First-principles data

* SrCaU2O8 (space group C2/m): r2SCAN volumetric mass density 7.65 g/cm3, ΔE vs. competing phases 5 meV atom⁻¹, cohesive energy per atom 6.59 eV/atom
* AlBCaO<sub>4</sub> (space group No. 4): r2SCAN magnetization M 0.00 μB per atom
* Cs<sub>2</sub>H<sub>52</sub>Mg<sub>25</sub> (space group No. 1): HSE06 calculated bandgap 4.19 eV
* Ta7Se2S (space group P4/nmm): r2SCAN+rVV10 elongation of the Wulff shape 1, flatness of the Wulff construction 6.37, percentage area of the main crystallographic form in the equilibrium habit 77 %, surface energy weighted by Wulff facet area fractions 0.67 J/m², formation energy ΔE<sub>f</sub> for a 5 nm crystallite -0.365 eV/atom, Wadell sphericity of the Wulff polyhedron 0.55
* Li12Hg5CdSi6O24 (space group Pm): r2SCAN volumetric mass density 5.45 g/cm3, ΔE vs. competing phases 11 meV atom⁻¹, cohesive energy per atom 4.65 eV/atom
* Zr4Co7Sn4 (space group R3m): r2SCAN (remark: the magnetic order is undecided) maximum atomic magnetic moment μ<sub>max</sub> 1.33 Bohr magnetons, volume magnetization μ<sub>0M</sub> 0.00 T, abs((N_↑ − N_↓)/(N_↑ + N_↓)) at E<sub>F</sub> 0.00 %, energetic preference for ferromagnetism over the lowest-lying alternative ordering -4 meV per magnetic atom
* AgCsLa<sub>2</sub>Te<sub>4</sub> (space group No. 14): r2SCAN+rVV10 volumetric mass density 5.61 g/cm3, ΔE vs. competing phases 36 meV atom⁻¹, cohesive energy per atom 4.25 eV/atom
* AlMgY (space group No. 189): r2SCAN incompressibility 60 GPa
* GeO<sub>32</sub>Zr<sub>15</sub> (space group No. 1), (011) slab: r2SCAN surface energy γ 1.17 J/m²
* Ge<sub>5</sub>S<sub>8</sub>Te<sub>2</sub> (space group No. 82): r2SCAN elastic shear modulus 14 GPa, E 35 GPa
* Mo<sub>2</sub>O<sub>3</sub> (space group No. 60): r2SCAN+U maximum atomic magnetic moment μ<sub>max</sub> 1.71 Bohr magnetons, volume magnetization μ<sub>0M</sub> 0.00 T, energetic preference for ferromagnetism over the lowest-lying alternative ordering -182 meV per magnetic atom
* C<sub>6</sub>Hf<sub>5</sub>O<sub>2</sub>Ta<sub>2</sub> (space group No. 164), (0001) slab: r2SCAN surface energy γ 0.03 J/m²
* AlBaSi (space group No. 194): r2SCAN calculated bandgap 0.00 eV
* Hf2Ta4Rh5Ir2Sb7 (space group P1), (310) surface: r2SCAN (remark: may be polar) surface energy γ 1.79 J/m²
* Co<sub>2</sub>Fe<sub>3</sub>Si<sub>5</sub> (space group No. 19): r2SCAN ΔE<sub>f</sub> -0.37 eV/atom
* KMo<sub>4</sub>O<sub>6</sub> (space group No. 127), (210) slab: PBEsol surface energy γ 1.08 J/m²